Calculated properties

Compound	System	Functional	Remark	Transition-state energy (relative to the separated reactants) [eV]	Activation barrier (from the adsorbed state) [eV]
amorphous HfO2 with 6.7 F per nm²	reaction [C4H9S]* + MoO2Cl2 → Cl* + [C4H9S]MoO2Cl at a full inhibitor layer of butanethiol (bound by BuSH + F* → C4H9S* + HF; 4.2 per nm²), less one molecule per cell,, 1.19 nm² cell	ωB97M-V//r2SCAN+rVV10	not checked against measurements; from a constrained structure, not a true saddle; one patch of a glass that a learned potential made; the slab has a lower form; the true top may be higher	-0.34	0.75